Computed values

| crystal | system | method | remark | result |
|---|---|---|---|---|
| diamond (carbon) | substitutional F (F_{C}), C1 geometry, q = -2 | PBEsol at r²SCAN's lattice | - | bond length r(F–C) in the defect centre 1.319 angstrom |
| amorphous HfO2 with 6.7 F per nm² | F atom (bonded to C; one of 2 alike) of intact adsorbed CHF3, coverage 0.84 per nm² | r²SCAN+rVV10 | one small patch, and a learned potential made the glass; the surface is metastable, as it has a lower form | bond distance R(F–C) 1.32 angstrom; vertical distance above the highest heavy atom of the adsorbate-free surface 0.1 angstrom |